{"compound": "reaction cyclo[C(CH3)(NCH3)N(CH3)SiH2]* → SiH2N(C(CH3)(NCH3))(CH3)* on Ni/Si-terminated NiSi(010) (axes b < a < c)", "method": "harmonic transition-state theory on r2SCAN+rVV10//rev-vdW-DF2", "remark": "the same calculation in rev-vdW-DF2 missed its lab check on barriers; the barrier may be far too high, as the path may not begin at the reactant's lowest pose; the path may not begin at the reactant's pose", "log10 of the reverse rate constant in s⁻¹ at 300 °C": 1.4}
{"compound": "reaction dmap* → CH3N(CH3)CH2C(CH3)O* + H* on Al/Ni-terminated NiAl(110) precovered with 6.4 O per nm²", "system": "0.94 nm² cell, dmap: 1-dimethylamino-2-propoxide", "method": "harmonic transition-state theory on rev-vdW-DF2", "remark": "this method missed its lab check on clean surfaces' barriers; the surface itself rearranges; the layer rearranges into a higher form than its reference, and a lower one may exist; the barrier may be too high, as the path starts above the reactants' lowest state; the search may have missed a lower arrangement of the layer", "log10 of the reverse rate coefficient in s⁻¹ per surface site at 300 °C, for unit coverages of the reacting species": 8.4}
{"compound": "bond scission Si3H8* → SiH3SiHSiH3* + H* on Ru/Si-terminated CsCl-structure RuSi(110) bearing 3.1 coadsorbed PF3 per nm²", "system": "supercell area of 0.97 nm²", "method": "harmonic transition-state theory on r2SCAN+rVV10//rev-vdW-DF2", "remark": "the same calculation in rev-vdW-DF2 missed its lab check on clean surfaces' barriers; an adsorbate has partly split; an adsorbed state may be short-lived", "log10 of the reverse rate coefficient in s⁻¹ per surface site at 300 °C, for unit coverages of the reacting species": 5.7}
{"compound": "SiCl4* → SiCl3* + Cl* elementary reaction on Si-terminated IrSi ((011) facet, axes b < a < c) with an P precoverage of 10.2 per nm²", "system": "supercell area of 1.57 nm²", "method": "harmonic transition-state theory on optB88-vdW//rev-vdW-DF2", "remark": "the same calculation in rev-vdW-DF2 missed its lab check on clean surfaces' barriers; the surface itself rearranges; the layer rearranges into a higher form than its reference, and a lower one may exist; an adsorbed state may be short-lived; DFT didn't follow the whole path", "log10 of the reverse rate coefficient in s⁻¹ per surface site at 300 °C, for unit coverages of the reacting species": 7.8}
{"compound": "elementary step N2* → 2N* on the Pt(111) surface", "method": "harmonic transition-state theory on RPBE//rev-vdW-DF2", "log10 of the reverse rate coefficient in s⁻¹ per surface site at 300 °C, for unit coverages of the reacting species": -7.1, "log10 of the reaction probability per gas-surface collision at 300 °C": -35.4}
{"compound": "HCOOH* dissociation into HCO* and OH* on Mo(110) with 10.7 preadsorbed CO per nm²", "system": "supercell area of 1.12 nm²", "method": "harmonic transition-state theory on RPBE//rev-vdW-DF2", "remark": "the barrier may be too high, as the path starts above the reactants' lowest state", "log10 of the reverse rate coefficient in s⁻¹ per surface site at 300 °C, for unit coverages of the reacting species": -0.6}
{"compound": "Zn(C2H5)2Br(a) → Zn(C2H5)2(a) + Br(a) on the W(110) facet", "method": "harmonic transition-state theory on r2SCAN+rVV10//rev-vdW-DF2", "remark": "the same calculation in rev-vdW-DF2 missed its lab check on barriers; only an estimate, as no saddle converged; a reactant or product has no intact minimum", "log10 of the reverse rate coefficient in s⁻¹ per surface site at 300 °C, for unit coverages of the reacting species": -10.1}
{"compound": "the reaction H2O* + F* → HF* + OH* on Ir(211) precovered with 12.8 F per nm²", "system": "1.09 nm² cell", "method": "harmonic transition-state theory on r2SCAN+rVV10//rev-vdW-DF2", "remark": "the same calculation in rev-vdW-DF2 missed its lab check on clean surfaces' barriers; the layer rearranges into a higher form than its reference, and a lower one may exist; an adsorbed state may be short-lived", "log10 of the reverse rate coefficient in s⁻¹ per surface site at 300 °C, for unit coverages of the reacting species": 8.9}
{"compound": "reaction SiH3CH3* → SiH2CH3* + H* on Si-terminated CoSi2(111) precovered with 2.7 Me-amd per nm²", "system": "1.49 nm² cell, Me-amd: N,N'-dimethylacetamidinate", "method": "harmonic transition-state theory on rev-vdW-DF2", "remark": "this method missed its lab check on clean surfaces' barriers; an adsorbed state may be short-lived; the layer rearranges into a lower form than its reference; the layer has a lower arrangement that the search missed; counts from the reactant's rearranged layer; the top may be too high, as its layer is in a higher form than the reactant's", "log10 of the reverse rate coefficient in s⁻¹ per surface site at 300 °C, for unit coverages of the reacting species": -1.7}
{"compound": "the reaction Al(CH3CH(CH2)CH3)I2* → AlI2* + CH3CH(CH2)CH3* on Al-terminated D023-ZrAl3(110)", "method": "harmonic transition-state theory on rev-vdW-DF2", "remark": "this method missed its lab check on barriers; no saddle, as the path falls straight to the products; a reactant or product has no intact minimum", "log10 of the reverse rate coefficient in s⁻¹ per surface site at 300 °C, for unit coverages of the reacting species": 11.0}
{"compound": "the reaction SiH3Cl* → SiH3* + Cl* on Si-terminated tetragonal WSi2(112) precovered with 18.5 W per nm²", "system": "1.24 nm² cell", "method": "harmonic transition-state theory on r2SCAN+rVV10//rev-vdW-DF2", "remark": "the same calculation in rev-vdW-DF2 missed its lab check on clean surfaces' barriers; an adsorbed state may be short-lived; the layer is metastable; no saddle, as the path falls straight to the products; may be too fast, as any rise to the separated fragments isn't counted; a reactant or product has no intact minimum", "log10 of the reverse rate coefficient in s⁻¹ per surface site at 300 °C, for unit coverages of the reacting species": -2.5}
{"compound": "the reaction cyclo[CH(SiCl)CHCHCHCH]* → (Cp)* + SiCl* on Sc/Si-terminated ScSi(010) (axes c < a < b)", "method": "harmonic transition-state theory on optB88-vdW//rev-vdW-DF2", "remark": "the same calculation in rev-vdW-DF2 missed its lab check on barriers; a bond is so stretched that an adsorbate may be little more than its pieces; the path may rise further; only an estimate, as no saddle converged", "log10 of the reverse rate coefficient in s⁻¹ per surface site at 300 °C, for unit coverages of the reacting species": -7.6}
{"compound": "reaction MoHCp2* → MoCp2* + H* on Si-terminated Mo3Si(110)", "method": "harmonic transition-state theory on optB88-vdW//rev-vdW-DF2", "remark": "the same calculation in rev-vdW-DF2 missed its lab check on barriers; an adsorbate's ring lies on the surface, and has nearly left its metal", "log10 of the reverse rate coefficient in s⁻¹ per surface site at 300 °C, for unit coverages of the reacting species": 11.5}
{"compound": "HCOOH* to HCO* + OH* conversion on an acac-precovered Ru(0001) surface (2.5 acac per nm²)", "system": "1.59 nm² cell, acac: acetylacetonate", "method": "harmonic transition-state theory on rev-vdW-DF2", "remark": "this method missed its lab check on clean surfaces' barriers; an adsorbed state may be short-lived", "log10 of the reverse rate coefficient in s⁻¹ per surface site at 300 °C, for unit coverages of the reacting species": 4.0}
{"compound": "CNH2(ads) → NH2(ads) + C(ads) on mixed-terminated (Si/Ti) Ti5Si3(0001)", "method": "harmonic transition-state theory on optB88-vdW//rev-vdW-DF2", "remark": "the same calculation in rev-vdW-DF2 missed its lab check on barriers; the program warned about an electronic state; an adsorbed atom has sunk below the surface; a lower path, on which other bonds change too, may exist", "log10 of the reverse rate coefficient in s⁻¹ per surface site at 300 °C, for unit coverages of the reacting species": -25.1}
{"compound": "HI* dissociation to H* + I* on I-precovered (6.5 nm⁻²) Al-terminated Al3Ta(110)", "system": "supercell area of 1.4 nm²", "method": "harmonic transition-state theory on r2SCAN+rVV10//rev-vdW-DF2", "remark": "the same calculation in rev-vdW-DF2 missed its lab check on clean surfaces' barriers; the surface itself rearranges; the layer rearranges into a lower form than its reference; the layer rearranges into a higher form than its reference, and a lower one may exist; an adsorbed state may be short-lived; the layer has a lower arrangement that the search missed; the products may have a lower form, or attract", "log10 of the reverse rate coefficient in s⁻¹ per surface site at 300 °C, for unit coverages of the reacting species": 4.0}
{"compound": "N2* → 2 N* on NH-precovered Rh(211) (9.4 NH/nm²)", "system": "supercell area of 1.07 nm²", "method": "harmonic transition-state theory on optB88-vdW//rev-vdW-DF2", "remark": "the same calculation in rev-vdW-DF2 missed its lab check on clean surfaces' barriers; the layer rearranges into a higher form than its reference, and a lower one may exist; the barrier may be too high, as the path starts above the reactants' lowest state", "log10 of the reverse rate coefficient in s⁻¹ per surface site at 300 °C, for unit coverages of the reacting species": 6.5}
{"compound": "reaction Co(iPr-amd)2* → Co(iPr-amd)* + iPr-amd* on Co/Si-terminated CoSi(100)", "system": "iPr-amd: N,N'-diisopropylacetamidinate", "method": "harmonic transition-state theory on optB88-vdW//rev-vdW-DF2", "remark": "the same calculation in rev-vdW-DF2 missed its lab check on barriers; close to its periodic image, so may depend on the cell's size; no saddle was found on the path", "log10 of the reverse rate coefficient in s⁻¹ per surface site at 300 °C, for unit coverages of the reacting species": 5.3}
{"compound": "CHC(ads) → CH(ads) + C(ads) on HfSi(210) with Si termination, indexed with axes b < c < a", "method": "harmonic transition-state theory on rev-vdW-DF2", "remark": "this method missed its lab check on barriers; the surface itself rearranges", "log10 of the reverse rate coefficient in s⁻¹ per surface site at 300 °C, for unit coverages of the reacting species": 1.7}
{"compound": "reaction SiH2Cl2* → SiH2Cl* + Cl* on Ni-terminated δ-Ni2Si(100) (axes b < a < c) precovered with 5.7 Cl per nm²", "system": "supercell area of 1.05 nm²", "method": "harmonic transition-state theory on rev-vdW-DF2", "remark": "this method missed its lab check on clean surfaces' barriers; the barrier may be too high, as the path starts above the reactants' lowest state", "log10 of the reverse rate coefficient in s⁻¹ per surface site at 300 °C, for unit coverages of the reacting species": 4.5, "log10 of the reactive sticking probability at 300 °C, assuming no blocking by the layer": -0.2}
{"compound": "the reaction AlH2(Cp)* → AlH(Cp)* + H* on Al/Ir-terminated IrAl(110)", "method": "harmonic transition-state theory on RPBE//rev-vdW-DF2", "remark": "an adsorbate's ring lies on the surface, and has nearly left its metal; the saddle has no imaginary mode on a rigid slab", "log10 of the reverse rate coefficient in s⁻¹ per surface site at 300 °C, for unit coverages of the reacting species": 10.7}
{"compound": "AlH(CH3)2(ads) → AlH(CH3)(ads) + CH3(ads) on CoAl(110) (Al/Co termination, Al precoverage 14.3 nm⁻²)", "system": "supercell area of 0.91 nm²", "method": "harmonic transition-state theory on RPBE//rev-vdW-DF2", "log10 of the reverse rate coefficient in s⁻¹ per surface site at 300 °C, for unit coverages of the reacting species": 5.8, "log10 of the reaction probability per gas-surface collision at 300 °C": 0.0}
{"compound": "SiH4* → SiH3* + H* (MnP-type RhSi(011), b < a < c, Si-terminated, precovered with 15.2 Si nm⁻²)", "system": "supercell area of 1.58 nm²", "method": "harmonic transition-state theory on RPBE//rev-vdW-DF2", "log10 of the reverse rate coefficient in s⁻¹ per surface site at 300 °C, for unit coverages of the reacting species": -3.9, "log10 of the reaction probability per gas-surface collision at 300 °C": -11.0}
{"compound": "Si2H6* → SiH3SiH2* + H* on F-precovered, Si-terminated tetragonal MoSi2(112) (16.9 F/nm²)", "system": "supercell area of 1.24 nm²", "method": "harmonic transition-state theory on r2SCAN+rVV10//rev-vdW-DF2", "remark": "the same calculation in rev-vdW-DF2 missed its lab check on clean surfaces' barriers; the surface itself rearranges; the layer rearranges into a higher form than its reference, and a lower one may exist; the layer has a lower arrangement that the search missed; may include a further rebuilding of the surface", "log10 of the reverse rate coefficient in s⁻¹ per surface site at 300 °C, for unit coverages of the reacting species": 7.2}
{"compound": "cleavage of chlorine from surface-bound MoCl4, with MoCl3 and Cl both staying adsorbed, on Mo5Si3(110) terminated by silicon", "method": "harmonic transition-state theory on rev-vdW-DF2", "remark": "this method missed its lab check on barriers; the path may not begin at the reactant's pose; it probably has a faster way to split", "log10 of the reverse rate coefficient in s⁻¹ per surface site at 300 °C, for unit coverages of the reacting species": 0.4, "log10 of the reaction probability per gas-surface collision at 300 °C": 0.0}
{"compound": "loss of SiH3 from adsorbed SiH3CH3, giving CH3* and SiH3*, on Si-terminated NbSi2(10-12) already carrying 3.9 N(CH3)2 per nm²", "system": "supercell area of 1.53 nm²", "method": "harmonic transition-state theory on RPBE//rev-vdW-DF2", "remark": "the surface itself rearranges; the layer rearranges into a higher form than its reference, and a lower one may exist", "log10 of the reverse rate coefficient in s⁻¹ per surface site at 300 °C, for unit coverages of the reacting species": -4.8, "log10 of the reactive sticking probability at 300 °C, assuming no blocking by the layer": -32.6}
{"compound": "SiHCl3* dissociation into SiHCl2* and Cl* on Si-terminated TaSi2(10-12) with 7.9 preadsorbed Br atoms per nm²", "system": "supercell area of 1.53 nm²", "method": "harmonic transition-state theory on rev-vdW-DF2", "remark": "this method missed its lab check on clean surfaces' barriers; the surface itself rearranges; the layer rearranges into a lower form than its reference; the layer rearranges into a higher form than its reference, and a lower one may exist; the layer has a lower arrangement that the search missed; may include a further rebuilding of the surface; only an estimate, as no saddle converged", "log10 of the reverse rate coefficient in s⁻¹ per surface site at 300 °C, for unit coverages of the reacting species": 1.7}
{"compound": "rearrangement of adsorbed Ta(CH3O)4(NH2) to adsorbed Ta(CH3OH)(CH3O)3(NH) on the N-terminated (10-11) surface of ε-TaN", "method": "harmonic transition-state theory on r2SCAN+rVV10//rev-vdW-DF2", "remark": "the same calculation in rev-vdW-DF2 missed its lab check on barriers", "log10 of the reverse rate constant in s⁻¹ at 300 °C": 6.6}
{"compound": "reaction (Cp)* → cyclo[CCHCHCHCH]* + H* on Si-terminated PtSi(011) (axes b < a < c) precovered with 15.8 Si per nm²", "system": "supercell area of 1.58 nm²", "method": "harmonic transition-state theory on r2SCAN+rVV10//rev-vdW-DF2", "remark": "the same calculation in rev-vdW-DF2 missed its lab check on clean surfaces' barriers; the surface itself rearranges; the layer rearranges into a lower form than its reference; an adsorbed state may be short-lived; the search may have missed a lower arrangement of the layer", "log10 of the reverse rate coefficient in s⁻¹ per surface site at 300 °C, for unit coverages of the reacting species": -0.4}